Crystal, Space group, System, Functional, Remark, Result
ZrS2 (zirconium disulphide), "P-3m1, #164", "1T, (0001)[-1100] shear, other stresses relaxed", r2SCAN+rVV10, "the indices depend on the axes' setting, which may be turned 180° about c from the usual one", "min. phonon freq. (10.5% shear strain, small-supercell q-points, excl. Γ acoustic modes, imaginary if < 0) 1.51 THz"
NiGe, Pnma, "MnP-type structure, axes b < a < c, in tension along [010], other stresses relaxed", r2SCAN, -, frequency of the softest non-translational phonon mode in a small supercell under 11.2% tensile strain (negative values denote imaginary modes) 1.95 THz